Computed values

Ge6SnSe8, neutral Ge vacancy defect (Vac_Ge) in a sheet, 30-atom simulation cell by GGA-PBEsol => ionization potential 5.33 eV
ordered YTe0.125Se0.125S0.75 in Immm by GGA-PBEsol => density of states within about 0.4 eV of the Fermi level 0.382 states/eV per atom, energy of mixing from Y4SeS3 and Y4TeS3 in the Cmmm structure 3.464 meV/atom
HfSi2 in C2/c, substitutional In impurity at the Hf site (In_Hf), substituted fraction x = 1/10 by MS-PBEl => density of states within about 0.4 eV of the Fermi level 0.275 states/eV per atom
Na2AgCl3 in I4/mmm, (001) surface, 8.3 Å film by TASK => electron affinity 1.27 eV